When SrBe3O4 [P-62c] is calculated with r²SCAN, the maximum phonon wavenumber is 1109 1/cm, the frequency of the uppermost LO branch as q → 0 is 1109 1/cm, the mean vibrational frequency is 526 1/cm, the Debye temperature from the mean phonon frequency is 1010 K, the widest phononic band gap is 10 1/cm and the ZPE is 97.9 meV/atom.
When Bi2Sn3Te6 [R-3m] is calculated with r2SCAN+rVV10, the average volume per atom is 33.2 A^3/atom.